First-principles data

transition-state theory on optB88-vdW//r2SCAN+rVV10 predicts that the reaction ZrCl4 → ZrCl3* + Cl* on a-Si3N4 with 4.3 NH2/nm² and 4.3 NH/nm² (supercell area 1.16 nm², p_gas = 10 Pa) (remark: r2SCAN+rVV10 missed its lab check on sticking probabilities; its edge-sharing tetrahedra may be unusually reactive; one patch of a glass that a learned potential made; other bonds change too; the product can fall back, so it assumes a further step that takes 1 s; the slab has a lower form; with estimated vibrations) has a log10 of the net rate per site in s⁻¹ at 150 °C, for this reaction in the absence of competing ones of -2.9, a log10 of the net rate per site in s⁻¹ at 250 °C, for this reaction in the absence of competing ones of -0.8, a log10 of the net rate per site in s⁻¹ at 350 °C, for this reaction in the absence of competing ones of -0.7 and a log10 of the net rate per site in s⁻¹ at 450 °C, for this reaction in the absence of competing ones of -1.1.
r2SCAN with semicore states predicts that an In atom (bonded to 6 O at 2.13 to 2.32 Å) in amorphous indium-zinc oxide (1:3 In:Zn) (pristine, quenched model 2) (remark: such values missed their lab check, which had only other elements; a learned potential made the glass) has a ¹¹⁵In nuclear quadrupole coupling constant (C_Q) of 137 MHz.
HSE06//r2SCAN+rVV10 gives the reaction OH(surface) + 1/2 Cl2(g) → Cl(surface) + 1/2 O2(g) + 1/2 H2(g) on hydroxylated m-HfO2(001) [7.6 bridging OH nm⁻², 5.7 OH nm⁻² → Cl] (lateral cell area of 1.05 nm²) (remark: not checked against measurements) a cumulative average reaction energy up to this coverage, starting from zero of 1.71 eV.
HSE gives a Bi-for-Ga substitution (BiGa) in hexagonal GaN an emission FWHM at room temperature for electron capture in charge state +2 of 0.56 eV.